Calculated properties

Crystal; Space group; Case; Method; Remark; Result
reaction Ni(tmeda)Cl2(g) + H2O(g) → Ni(s) + tmeda(g) + 1/2 O2(g) + 2 HCl(g); -; tmeda: tetramethylethylenediamine; CCSD(T) with measured sublimation enthalpies; -; enthalpy change of the reaction at 298 K 4.00 eV
adsorbed SiH₂I₂ on Si-terminated NiSi₂(111) carrying 15.6 pre-adsorbed Ni per nm²; -; 1.15 nm² cell; r²SCAN+rVV10//rev-vdW-DF2; "the same calculation in rev-vdW-DF2 missed its lab check on clean surfaces; an adsorbed state may be short-lived; it may split as it lands; it binds differently on the clean surface"; ΔE_ads relative to the clean surface (positive = weaker adsorption) -2.53 eV
Ga7AlAs8; F-43m; Ir on Al's site, an ordered alloy; r²SCAN; "the spin is unsure; a lower state may be missing"; "unpaired-electron count n_unp at a net charge of +1 1; unpaired-electron count n_unp at a net charge of 0 0.0; m_loc(Ir), q = +1, PAW-sphere projection 0.41 μ_B"
Ni3Si; Pm-3m; Na migration by the vacancy mechanism, on Ni's site, paired with a vacancy of Ni, rich limits set by the pure elements or spontaneous vacancies, ignoring other compounds; PBEsol on r²SCAN geometries; "the same calculation in r2SCAN missed its lab check; an upper bound; diffusion in real samples may be far faster"; "activation energy of diffusion with equilibrium vacancies, Ni-rich 2.52 eV; activation energy of diffusion with equilibrium vacancies, Si-rich 1.82 eV"
aluminium nitride (AlN); -; Si atom occupying an Al lattice site complexed with a Be atom occupying an Al lattice site (Si_Al–Be_Al), charge +1, spin 1/2, about Cs symmetry, nucleus: N with 4 Al at 1.89 Å, 2.89 Å from the atom with the most spin; HSE; -; "nitrogen-14 hyperfine interaction tensor eigenvalue closest to zero 1.02 MHz; intermediate-magnitude principal value of the ¹⁴N hyperfine tensor 1.06 MHz; largest-magnitude principal component of the nitrogen-14 hyperfine interaction 8.73 MHz; core-polarization contribution to the ¹⁴N isotropic hyperfine coupling constant -2.39 MHz"
zircon-type ZrSiO₄; -; P atom occupying a Si lattice site complexed with a F atom occupying an O lattice site (P_Si–F_O), charge +1, spin 1/2, about Cs symmetry, nucleus: O with 1 P at 1.54 Å and 2 Zr at 2.27 to 2.28 Å, 1.54 Å from the atom with the most spin; HSE; this charge is never the stable one; "oxygen-17 hyperfine interaction tensor eigenvalue closest to zero -41.5 MHz; intermediate-magnitude principal value of the ¹⁷O hyperfine tensor -43.4 MHz; oxygen-17 hyperfine interaction tensor eigenvalue farthest from zero -88.3 MHz; A_iso^core(¹⁷O) 10.8 MHz"
a-GaZnO (Ga:Zn = 1:2); -; "O atom (bonded to 4 Zn; 2.84 Å from the defect) at an O vacancy (charge +2; the missing O was bonded to 2 Ga and 2 Zn; nearest metals Zn at 2.1 Å, Ga at 2.5 Å, Ga at 2.6 Å, Ga at 2.6 Å and Zn at 2.7 Å)"; LAK on r²SCAN geometries; "such values missed their lab check; a learned potential made the glass"; electric quadrupole coupling constant C_Q of the O-17 nucleus 2.47 MHz
Re/Pt(111) (single adatom); -; -; r²SCAN+rVV10; the program warned about an electronic state; energy change on swapping places with a surface atom -1.871 eV